Calculated properties

a free-standing (010) slab of polar orthorhombic (Pca21) HfO2 with 6 cation layers (top and bottom surfaces each with 2 NH replacing oxygen per 26 Å² cell, polar direction c) was studied in r²SCAN+rVV10 (remark: not checked against measurements), where its out-of-plane distance between metal-ion layers 1 and 2, numbered from each free surface and averaged over the two equals 2.351 Å, its out-of-plane distance between metal-ion layers 2 and 3, numbered from each free surface and averaged over the two equals 2.687 Å and its out-of-plane distance between metal-ion layers 3 and 4, numbered from each free surface and averaged over the two equals 2.332 Å.
a substrate-free ZrO2 film 5 cation layers thick, cut parallel to the (001) plane of the non-polar Pbcn crystal (indices defined for lattice constants 5.0, 5.6, 5.2 Å, nothing adsorbed) was studied in r²SCAN+rVV10 (remark: not checked against measurements; the Pbcn crystal isn't quite a minimum), where its separation of cation layers 1 and 2 (layer 1 at the face with the higher vacuum level) equals 2.275 Å, its separation of cation layers 2 and 3 (layer 1 at the face with the higher vacuum level) equals 2.757 Å, its separation of cation layers 3 and 4 (layer 1 at the face with the higher vacuum level) equals 2.433 Å and its separation of cation layers 4 and 5 (layer 1 at the face with the higher vacuum level) equals 2.644 Å.
Within r²SCAN+rVV10, a free-standing (010) slab of monoclinic (P21/c) Hf0.5Zr0.5O2 with 6 cation layers (ordering: alternating Hf/Zr planes, biaxial strain: +3%, adsorbates: none) (remark: not checked against measurements) is found to have a separation of cation layers 1 and 2 (layer 1 at the face with the higher vacuum level) of 2.382 Å, a separation of cation layers 2 and 3 (layer 1 at the face with the higher vacuum level) of 2.667 Å, a separation of cation layers 3 and 4 (layer 1 at the face with the higher vacuum level) of 2.553 Å, a separation of cation layers 4 and 5 (layer 1 at the face with the higher vacuum level) of 2.669 Å and a separation of cation layers 5 and 6 (layer 1 at the face with the higher vacuum level) of 2.372 Å.